First-principles data

- Sc3Co3RuPd2In3 (space group Imm2, no. 44): r2SCAN crystallographic density D_x 8.23 g/cm3, decomposition energy (negative if stable) 61 meV per atom, cohesive energy of the solid 4.47 eV per atom, N(E_F) 0.35 per eV per atom
- Al2ZrO5 (space group Pmmn, no. 59): r2SCAN crystallographic density D_x 4.38 g/cm3, decomposition energy (negative if stable) 110 meV per atom, cohesive energy of the solid 6.75 eV per atom
- MgNiGe3As4 (space group P-1, no. 2): r2SCAN+rVV10 crystallographic density D_x 5.28 g/cm3, decomposition energy (negative if stable) 61 meV per atom, cohesive energy of the solid 3.66 eV per atom, N(E_F) 0.12 per eV per atom
- CsVN2 (space group Fd-3m): r2SCAN+rVV10 crystallographic density D_x 4.94 g/cm3, decomposition energy (negative if stable) -198 meV per atom, cohesive energy of the solid 4.85 eV per atom
- BiSiTe3 (space group R-3): r2SCAN+rVV10 crystallographic density D_x 6.12 g/cm3, decomposition energy (negative if stable) -39 meV per atom, cohesive energy of the solid 3.20 eV per atom
- In2HfO5 (space group C2/c, no. 15): r2SCAN crystallographic density D_x 7.77 g/cm3, decomposition energy (negative if stable) 87 meV per atom, cohesive energy of the solid 5.67 eV per atom
- RaGeF6 (space group F-43m, no. 216): r2SCAN crystallographic density D_x 4.85 g/cm3, decomposition energy (negative if stable) 60 meV per atom, cohesive energy of the solid 4.62 eV per atom
- CuMn3CrO8 (space group R3m, no. 160): r2SCAN+U crystallographic density D_x 4.87 g/cm3, decomposition energy (negative if stable) 36 meV per atom
- Cu2Sn2O5 (space group P42, no. 77): r2SCAN+rVV10 crystallographic density D_x 6.93 g/cm3, decomposition energy (negative if stable) 162 meV per atom, cohesive energy of the solid 4.59 eV per atom, N(E_F) 0.04 per eV per atom
- Cu5ScO4 (space group Pc, no. 7): r2SCAN crystallographic density D_x 6.14 g/cm3, decomposition energy (negative if stable) 62 meV per atom, cohesive energy of the solid 4.77 eV per atom, N(E_F) 0.14 per eV per atom
- BiCu(CO3)2 (space group P21/c, no. 14): r2SCAN+rVV10 crystallographic density D_x 5.35 g/cm3, decomposition energy (negative if stable) 54 meV per atom, cohesive energy of the solid 5.19 eV per atom
- CsCeCl3 (space group Pnma, no. 62): r2SCAN+U crystallographic density D_x 3.53 g/cm3, decomposition energy (negative if stable) 97 meV per atom, N(E_F) 0.74 per eV per atom